Si: the Si(001) surface with 4 Cl added and 2 Si removed, structure c6d978 by PBEsol => E − E_start 0.20 eV